Computed values

Within HISS, tetragonal ZrTe [P4/nmm] (under biaxial strain of -2.4% in the (001) plane) is found to have a calculated band gap of 0.0 eV.